First-principles data

LiGaAl in No. 63 / r²SCAN, from the optical spectrum / conduction-electron plasma energy: 7.36 eV
NaBa3SnSb in No. 31, gap: G0W0, wavelength: 1064, thickness: 500 / r²SCAN+rVV10 with independent particles and G0W0's gap, at long wavelengths / n(0) (IPA): 3.43 / independent-particle birefringence Δn in the long-wavelength limit: 0.212
Ca3Al2Ge2 in Immm / r²SCAN / ΔEf: -0.6 eV/atom
Tl3NbO4 in No. 40 / r²SCAN / mass density: 7.73 g/cm^3 / ΔE vs. competing phases: 21 meV per atom / cohesion energy: 4.70 eV/atom